crystal, symmetry, system, functional, remark, result
Ti₈AsP₃Sb₄, I4/mmm, -, r2SCAN, -, E_form -0.65 eV atom⁻¹
Mo₂VReS₈, Imm2, -, rVV10, -, Voigt–Reuss–Hill shear modulus 35.60 GPa; Young's modulus E in the Hill approximation 88.41 GPa; ν_VRH 0.242
Rb₂Na₂Cu₂SbP, Pm, -, MVS, -, median optical transition energy 3.969 eV
In₂SnGeGa₂Se₆, Amm2, -, rMS-RPBEl, doubtful: it includes the strain energy of another functional's geometry, E_form -0.24 eV atom⁻¹
Au₃Al, Immm, -, r2SCAN, -, cell parameter a 3.560 Å; unit cell dimension c 8.871 Å; mass density 15.20 g/cm3; mean nearest-neighbour distance 2.669 Å
Mg₂PtO₄, Cmmm, -, PBEsol, -, "harmonic mean of the directional hole effective masses 1.602 m_e; Voigt–Reuss–Hill shear modulus 68.10 GPa; Young's modulus E in the Hill approximation 171.0 GPa; ν_VRH 0.255; speed of sound (longitudinal, polycrystalline) 5.604 km s⁻¹"
Pd₃Si₄, C2/m, +1% (100) biaxial strain, r2SCAN, -, longest Pd bond length in the first coordination shell 2.741 Å; lattice strain perpendicular to the (100) planes -1.066 %
Pd₉NiSn₂, P4/mmm, -, PET-OMat-S (machine-learned potential), -, lowest zone-centre optic mode frequency (negative when imaginary) 63.52 cm^-1
brookite TiO2, Pbca, -0.75% uniaxial strain along [100], r2SCAN, -, longest O bond length in the first coordination shell 2.057 Å; mean strain normal to the load axis 0.258 %
Fe₂AgGa₃, P4/mmm, ↑↓↑↓ spin stacking of (110) planes, HSE06, -, calculated bandgap 0.00 eV
Pb₃Cd₂S₅, I4/mmm, -0.75% (100) biaxial strain, HSE06, -, unit cell dimension c 28.12 Å; mass density 6.945 g/cm3; mean nearest-neighbour distance 2.698 Å; shortest bond length from Cd to its first coordination sphere 2.557 Å; longest Cd bond length in the first coordination shell 2.927 Å; lattice strain perpendicular to the (100) planes 0.642 %
lead sulfide, Pm3̄m, under 3 GPa, LDA, -, DOS near E_F (about ±0.2 eV) 0.415 states/eV per atom; mean Fermi speed 6.194 10⁵ m/s
Ca₅Ga₄Sn, P4/mmm, -, MACE-MPA-0 (machine-learned potential), -, bulk modulus 35 GPa
PdAg2S, Cmcm, -, PBEsol, -, DOS near E_F (about ±0.2 eV) 0.152 states/eV per atom
ZrGaZn₂, I4/mmm, -, PET-OMAD-S (machine-learned potential), -, bulk modulus 93 GPa
Rh₈Ag, I4/mmm, -, HSE06, -, calculated bandgap 0.00 eV